Simulation summary

Within HSE06, the Be_Zr defect in monoclinic zirconium oxide (charge -1, spin 1/2, about C1 symmetry, nucleus: O with 3 Zr at 2.10 to 2.20 Å and 1 O at 2.19 Å, 2.19 Å from the atom with the most spin) (remark: this charge is never the stable one) is found to have a p-projected spin magnetization within the atom's PAW sphere of 0.279 electrons.
Within LDA, Hf0.5Zr0.5O2:(Al,V) in the polar Pca2₁ phase, on 9.38% and 9.38% of cation sites respectively (fully relaxed, one Hf13Zr13Al3V3O64 special quasirandom structure (SQS), single-domain, x_1 along the long axis and x_3 along P, with P referenced to fluorite) (remark: not checked against measurements) is found to have a stiffness tensor element c11 of 315 GPa, a stiffness tensor element c22 of 354 GPa, a stiffness tensor element c33 of 354 GPa, a stiffness tensor element c23 of 124 GPa, a stiffness tensor element c13 of 102 GPa and a stiffness tensor element c12 of 134 GPa.